First-principles data

YGdPBr2 (#156) was studied in r2SCAN+rVV10, where its Vzz at the Gd nucleus equals 0.20 ×10²¹ V/m², its asymmetry parameter of the electric field gradient at Gd equals 0.62, its magnitude of e²qQ/h at the Gd site equals 6.16 MHz, its Gd NQR frequency ν_NQR (highest line) equals 3.27 MHz, its Vzz at the Y nucleus equals 0.37 ×10²¹ V/m² and its asymmetry parameter of the electric field gradient at Y equals 0.17.